Crystal & Symmetry & Case & Theory & Remark & Seebeck coefficient at 900 K and a carrier concentration of 1e+18 cm⁻³ [μV/K] & Seebeck coefficient at 900 K and a carrier concentration of 1e+19 cm⁻³ [μV/K] & Seebeck coefficient at 900 K and a carrier concentration of 1e+20 cm⁻³ [μV/K] & Seebeck coefficient at 900 K and a carrier concentration of 1e+21 cm⁻³ [μV/K] \\
\hline
CsLuW2O8 & P2/c & n-type carriers & r²SCAN+SOC & The electrons are so heavy that they may hop rather than move in bands, which the calculation assumes & -774 & -575 & -376 & -173 \\
TiNb2O7 & Cm & n-type carriers & HSE06+SOC & - & -624 & -426 & -230 & -52 \\
K2WO4 & C2/m & p-type carriers & r²SCAN+SOC & - & 799 & 601 & 403 & 211 \\
C4H6O6Zn & P21/c & n-type carriers & r²SCAN+SOC & - & -757 & -558 & -359 & -152 \\
SrCaMgAs2 & Cmc21 & electrons & r²SCAN+SOC & - & -548 & -352 & -174 & -75 \\
TiCoRuAl & F-43m & electrons & r²SCAN+SOC & The undoped crystal's own electrons and holes change the coefficient by 10 μV/K or more up to 10¹⁹ per cm³ at 300 K, up to 10²⁰ at 600 K and up to 10²¹ at 900 K, and the second set's often at heavier doping and lower temperature too. Those values, of which some even have their sign reversed, hang on the gap, and on giving electrons and holes the same relaxation time. HSE06 gives these bands a gap of 0.80 eV & 12 & 4 & -75 & -164 \\
Hf(AsO4)F & C2/m & p-type carriers & r²SCAN+SOC & The holes are so heavy that they may hop rather than move in bands, which the calculation assumes & 868 & 670 & 472 & 273 \\
BaGa2Se2S2 & Cccm & n-type carriers & r²SCAN+SOC & - & -541 & -345 & -171 & -73 \\
In3AlAs4 & P-43m & p-type carriers & HSE06+SOC & - & 634 & 456 & 266 & 118 \\
Ca2ZnMoO6 & P21/c & holes & HSE06+SOC & - & 875 & 677 & 479 & 280 \\
SrCaZr2O6 & Cmmm & n-type carriers & r²SCAN+SOC & - & -654 & -456 & -263 & -102 \\
low quartz (SiO2) & - & p-type carriers & r²SCAN+SOC & - & 882 & 684 & 486 & 286 \\